Computed values

WC run on ordered Hf0.5Zr0.5Si [P21/m], +0.5% (001) biaxial strain finished: volume = 17 Å³/atom
MEAM (force field) run on Co3Cu2 [P-3m1], +2.4% uniaxial strain along [0001] finished: volume = 12 Å³/atom
PW91 run on GeBiSbTe4 [I-4m2], at 1 GPa finished: volume = 33 Å³/atom
LDA run on Nb2TiVO8 [Cm] (remark: doubtful: it includes the strain energy of another functional's geometry) finished: formation energy = -2.9 eV/atom
RPBE+D3(BJ) run on Ga2AlAs3 [P3m1] finished: electron effective mass = 0.06 m_e
MACE-MPA-0 (machine-learned potential) run on ordered Si0.5Ge0.5 [Imm2] finished: volume = 22 Å³/atom
PBEsol run on copper monoxide [P63/mmc] finished: density = 5.309 g/cm³, mean distance to the nearest neighbour = 1.845 Å, lattice constant a = 3.193 Å, mean distance from the O site to its first shell of neighbours = 2.148 Å [measured: CuO (tenorite, C2/c): density 6.4 g/cm³]
LDA run on NbMo2PtS8 [P-6m2] finished: formation energy = -1.0 eV/atom